{"formula": "RaNb2O6", "sg": "P21/c", "xc": "DFT-r2SCAN", "upper limit of the phonon spectrum [cm-1]": 884, "highest LO phonon frequency at Γ [cm-1]": 843, "mean phonon frequency [cm-1]": 344, "Debye temperature ΘD based on the mean phonon frequency ⟨ω⟩ [K]": 660, "largest phonon DOS gap [cm-1]": 0, "vibrational energy at 0 K [meV per atom]": 64.0}
{"formula": "Bi2 Ca1 Hf1 O6", "sg": "R3", "case": "CB electrons", "xc": "HSE06 + SOC", "(PF/τ)_max (300 K) [×10¹⁰ W/(m K² s)]": 10, "(PF/τ)_max (600 K) [×10¹⁰ W/(m K² s)]": 20, "(PF/τ)_max (900 K) [×10¹⁰ W/(m K² s)]": 25}
{"formula": "Ba1 Ge1 Mg1", "sg": "P4/nmm", "xc": "HSE06 + SOC", "intrinsic Seebeck coefficient at 300 K [μV/K]": 14, "intrinsic Seebeck coefficient at 600 K [μV/K]": 25, "intrinsic Seebeck coefficient at 900 K [μV/K]": 31}
{"formula": "monoclinic Cu2GeS3", "xc": "DFT-r2SCAN", "ν of the strongest IR band [cm-1]": 249, "maximum IR mode intensity [km/mol]": 266, "total intensity of the IR-active modes [km/mol]": 1293, "maximum polar LO phonon wavenumber [cm-1]": 408}